{"compound": "the reaction NH3* → NH2* + H* on Ru/Si-terminated CsCl-type RuSi(110) precovered with 10.3 Si per nm²", "system": "0.97 nm² cell", "method": "optB88-vdW//rev-vdW-DF2", "remark": "not checked against measurements", "ΔE_r (each adsorbed species calculated separately) [eV]": -0.22}
{"compound": "(2×1)-reconstructed Si(100) surface with each dimer atom capped by a single H", "system": "etch step (*Si)2(*SiH)Si• + Cl2(g) → (*Si)2(*SiH)SiCl + Cl(g) (the dangling bond taking Cl from Cl2), 1.18 nm² cell", "method": "rev-vdW-DF2//r2SCAN+rVV10", "remark": "not checked against measurements; other bonds change too", "desorption energy of the gas-phase product [eV]": 1.87}
{"compound": "anatase O2Ti", "system": "iron on the titanium site, net spin 3 μB at charge +1 and 4 μB at charge 0", "method": "HISS", "remark": "the same atoms are lower as another defect", "offset ΔQ of the potential energy curve minima for charge states +1 and 0 [amu^½ Å]": 1.48, "largest atomic displacement between the +1 and 0 charge states [Å]": 0.12}
{"compound": "S diffusion along the coincidence interface of Ir(111) with two sheets of graphene", "system": "matched at 13:16 surface cells, rotated by 13.9°, graphene strained by -0.5% and -0.5%", "method": "r2SCAN+rVV10", "remark": "the same calculation in r2SCAN missed its lab check; an idealized interface", "E_seg relative to the most stable bulk Ir site (negative = bound) [eV]": -3.58}
{"compound": "beta-N4Si3", "system": "sulfur on the nitrogen site, 2c (on the threefold axis) N site, charge -1, no free-carrier scattering, 1e20 defects/cm³, averaged over directions", "method": "r2SCAN + T-matrix and Boltzmann transport", "remark": "this method missed its lab check on dopants that give free carriers; the defect's scattering is probably a little low; this method makes the pure crystal's conductivity far too high", "κ_L (300 K, boundary MFP 20 nm) [W/m-K]": 17.1, "κ_L (300 K, boundary MFP 100 nm) [W/m-K]": 33.4, "κ_L (300 K, boundary MFP 1000 nm) [W/m-K]": 63.9}
{"compound": "clean Cu(111)", "system": "C atom (in C11H10Co2O5; bonded to H, C and 2 Co) of the adsorbed product of the step CCTBA → CO* + C11H10Co2O5* (CCTBA dissociates at its Co-C bond), coverage 1.14 per nm²", "method": "PBEsol ΔSCF on r2SCAN+rVV10 geometries", "remark": "not checked against measurements; the product may have lower forms", "core-level C 1s binding-energy shift (relative to C bonded to H, C and 2 Co in gaseous CCTBA, after adding the adsorbate-free surface's work function) [eV]": -1.50}
{"compound": "hydroxylated (0001) slab of hexagonal La2O3 (OH coverage: 10.0 nm⁻²)", "system": "N atom (in C7H11NZr; bonded to 2 C and Zr; accepting an H bond from O) of the adsorbed product of the step O-H* + O-Zr(C5H5)(NMe2)2* → (O)2Zr(C5H5)(NMe2)* + HNMe2 (earlier: ZrCp(NMe2)3 binds at O-H and loses NMe2 as HNMe2), coverage 0.83 per nm²", "method": "r2SCAN on r2SCAN+rVV10 geometries", "remark": "one of several forms of this termination; the surface is metastable, as it has a lower form; the product may have lower forms", "Bader charge on N in the ground state [e]": -1.27}
{"compound": "CH2C(CH)N* → CH2CCH* + N* on Al/Cu-terminated θ-CuAl2(101)", "method": "optB88-vdW//rev-vdW-DF2", "remark": "not checked against measurements; the surface itself rearranges", "ΔE_r (each adsorbed species calculated separately) [eV]": -0.17}
{"compound": "Ge(100)-(2×1) slab with one H per dimer atom, after 2.3 HCl molecules per nm² are adsorbed", "system": "1.28 nm² cell", "method": "HSE06//r2SCAN+rVV10", "remark": "a rebuilt layer, which a real surface needn't reach; r2SCAN+rVV10 missed its lab check on level shifts", "modification-induced vacuum level shift, measured against the potential deep inside the slab [eV]": 0.67}
{"compound": "individual O atom on an uncovered RuO2(110) substrate", "method": "transition-state theory on RPBE with rev-vdW-DF2's prefactor", "remark": "the same calculation in r2SCAN+rVV10 missed its lab check on barriers; the slab's magnetism may be an artefact", "jump rate per path along the easiest diffusion direction at 25 °C [s⁻¹]": 1.6e-10, "jump rate per path along the easiest diffusion direction at 100 °C [s⁻¹]": 5.3e-06, "jump rate per path along the easiest diffusion direction at 250 °C [s⁻¹]": 0.75, "jump rate per path along the easiest diffusion direction at 400 °C [s⁻¹]": 540}
{"compound": "alpha-Al2O3", "system": "complex formed by carbon on the oxygen site and carbon on the oxygen site, charge 0, spin 1, about C1 symmetry, nucleus: C with 1 C at 1.43 Å and 3 Al at 1.94 to 2.06 Å, part of the defect and with the most spin", "method": "PBEsol on HSE06 geometries", "A_iso(¹³C) [MHz]": 10.4, "¹³C anisotropic hyperfine parameter b (A∥ = a + 2b) [MHz]": -16.2, "∫(ρ↑ − ρ↓) dV over the atom's Voronoi cell [electrons]": 0.668}
{"compound": "HfSiO4", "space_group": "I41/amd", "system": "Fe on Hf's site, in its lowest form at each charge", "method": "DD-r2SCAN", "remark": "the supercell may bias an open shell's anisotropy; not checked against measurements", "slope of defect formation energy vs. (001) biaxial tensile strain, charge state -2, Fermi level at VBM [meV/%]": -45, "strain sensitivity of the charged-state formation energy at the VBM, q = -2, uniaxial tensile stress along [100], signed per unit tensile strain [meV/%]": -21}
{"compound": "GaAs", "space_group": "F-43m", "system": "ordered alloy with Bi on 1 of 8 As sites, neutral Ga8As7Bi cell of symmetry F-43m, in shear on (111) along [11-2], other stresses relaxed", "method": "r2SCAN", "shear stress based on instantaneous area at a shear strain γ of 21% [GPa]": 4.80, "shear stress based on instantaneous area at a shear strain γ of 24.5% [GPa]": 5.05, "shear stress based on instantaneous area at a shear strain γ of 28% [GPa]": 5.16, "shear stress based on instantaneous area at a shear strain γ of 31.5% [GPa]": 5.14, "shear stress based on instantaneous area at a shear strain γ of 35% [GPa]": 5.09, "shear stress based on instantaneous area at a shear strain γ of 38.5% [GPa]": 5.05}
{"compound": "amorphous In-Ga-Zn-O (In:Ga:Zn = 2:3:1)", "system": "H atom (of a hydroxyl; nearest O at 0.977 and 2.20 Å; its O has Ga at 1.90 Å (which has 5 O), In at 2.22 Å (6 O), In at 2.54 Å (4 O)) at interstitial H (charge -1; as a hydroxyl; nearest metals Ga at 2.3 Å, In at 2.7 Å, In at 2.8 Å, In at 3.1 Å and Ga at 3.2 Å)", "method": "HSE06 on r2SCAN geometries", "remark": "such values missed their lab check, which had only other elements; a learned potential made the glass; it may ionize in a larger cell; metals trap two of the electrons, and in HSE06 such forms are almost never as stable as charge +1", "quadrupolar coupling C_Q(²H) [MHz]": 0.266, "EFG asymmetry parameter η": 0.07}
{"compound": "4H-CSi", "system": "complex formed by hydrogen in an interstitial position and arsenic on the silicon site, on the hexagonal site of Si, net spin 0 μB at charge +2 and 1 μB at charge +1, in a metastable form at charge +1", "method": "HISS", "remark": "one charge is never the lowest (negative U); the pair isn't bound at some charges; from an extrapolated curve; such values missed their lab check", "E_rel (q = +1, from the q = +2 geometry) [eV]": 1.52}
{"compound": "dissociation of adsorbed CH3CH2OH to adsorbed CH3CHOH and H on Ir(111) with 3.1 preadsorbed acetylacetonate ligands per nm²", "system": "1.61 nm² cell, acac: acetylacetonate", "method": "harmonic transition-state theory on rev-vdW-DF2", "remark": "this method missed its lab check on clean surfaces' barriers; the layer has a lower arrangement that the search missed; the search may have missed a lower arrangement of the layer", "log10 of the rate constant of the forward reaction in s⁻¹ at 200 °C": 4.8, "log10 of the rate constant of the forward reaction in s⁻¹ at 300 °C": 6.3, "log10 of the rate constant of the forward reaction in s⁻¹ at 400 °C": 7.3, "log10 of the reactive sticking probability at 300 °C, assuming no blocking by the layer": -8.0}
{"compound": "breakup of surface-bound CH2C into an adsorbed CHC fragment and one hydrogen adatom on the scandium/silicon-terminated (010) face of ScSi (c the shortest axis, b the longest)", "method": "rev-vdW-DF2", "C-H separation at the saddle point for the dissociating bond [Å]": 1.83, "modulus of the imaginary harmonic frequency of the transition structure on a rigid slab [cm⁻¹]": 686, "net atomic Bader charges summed over the adsorbate in the transition state [e]": -2.25, "zero-point energy correction to the forward activation energy [eV]": -0.14}
{"compound": "an extra Rh atom in amorphous HfAl2O5", "system": "mean over cells' lowest sites", "method": "PBEsol on r2SCAN geometries", "remark": "not checked against measurements; a learned potential made the glass", "triple donor level (3+/2+) above E_v [eV]": 1.20, "double donor level (2+/1+) above E_v [eV]": 1.24, "transition level (1+/1-) above E_v [eV]": 2.55}
{"compound": "bilayer AlS (GaSe type), antiparallel, AbbA BaaB", "system": "sites lettered from the bottom, anions in capitals", "method": "LDA", "remark": "not checked against measurements", "interlayer distance between facing atomic planes [Å]": 3.104, "interlayer shear mode of rigid layers [cm⁻¹]": 19.8, "layer-breathing mode (LBM) frequency for rigid layers [cm⁻¹]": 39.6}
{"compound": "clean C54-TiSi2(001) slab", "system": "surface Ti atom (bonded to 8 Si, and to Cl and Mo of the adsorbate; level with the adsorbate-free surface's top heavy atom; one of 2 alike) beside intact adsorbed MoCl5, coverage 0.64 per nm²", "method": "RPBE ΔSCF on r2SCAN+rVV10 geometries", "remark": "its lab check passed, but had no case like this; the thin slab distorts; the surface is metastable, as it has a lower form; its calibration, in a metal, may not carry over; at best metastable, as a reacted form is lower", "binding energy of the Ti 2p3/2 photoemission line (zero at the Fermi level, calibrated using one measured line) [eV]": 454.02}
{"compound": "hydroxylated monoclinic (-111) HfO2 with surface densities of 2.3 × 10¹⁴ cm⁻² terminal OH, 2.3 × 10¹⁴ cm⁻² bridging OH and 2.3 × 10¹⁴ cm⁻² H2O", "system": "surface Hf atom (bonded to 6 O, and to N of the adsorbate; 1.9 Å below the adsorbate-free surface's top heavy atom) beside the adsorbed product of the step O-H* + Sn(NMe2)4 → O-Sn(NMe2)3* + HNMe2, coverage 0.76 per nm²", "method": "r2SCAN ΔSCF on r2SCAN+rVV10 geometries", "remark": "its lab check passed, but had no case like this; its calibration, in a metal, may not carry over; the product may have lower forms; less sure for a transition metal in a compound", "Hf 4f7/2 BE (vs. E_vac of the adsorbate-free surface, one-point calibration to experiment) [eV]": 20.95}
{"compound": "cleavage of the Si–Si bond in the Si cluster model SiH2(SiH3)-SiH3 by aqueous HF2⁻", "system": "4 further explicit waters, etchant at 1 mol/L, associative path", "method": "ωB97M-V/SMD//B3LYP-D4", "remark": "this method missed its lab check", "relative Gibbs energy of the pre-reactive complex (25 °C, separated reactants as zero) [kJ/mol]": 30.0, "G_rel of the 1st TS (Si–F formation with 2-fold H transfer, 25 °C, separated reactants as reference) [kJ/mol]": 64.3, "free energy ΔG of the reaction intermediate referenced to infinitely separated reactants (adduct, 25 °C) [kJ/mol]": 59.2, "free energy of the second transition state (Si–Si bond breaking, 2 hydrogen transfers) with respect to the isolated reactants at 25 °C [kJ/mol]": 104.7, "Gibbs free energy of the product complex relative to the separated reactants at 25 °C [kJ/mol]": -64.3}
{"compound": "excess Ni atom in non-crystalline Zn2SiO4", "system": "charge -1, Fermi level at mid-gap, mean over cells' lowest sites", "method": "r2SCAN", "remark": "not checked against measurements; a learned potential made the glass", "formation energy in the Ni-rich limit (bulk Ni reference) [eV]": 2.88, "E_sol (ref. free Ni atom) [eV]": -1.71}
{"compound": "amorphous In-Ga-Zn-O (In:Ga:Zn = 4:1:1)", "system": "O atom (bonded to 4 In; 2.67 Å from the defect) at interstitial H (charge -1; as H on metal; nearest metals Zn at 1.6 Å, In at 2.4 Å, Ga at 2.9 Å, In at 3.0 Å and In at 3.0 Å)", "method": "HSE06 on r2SCAN geometries", "remark": "such values missed their lab check; a learned potential made the glass; usually not the lowest form at this charge", "C_Q(¹⁷O) [MHz]": 2.52}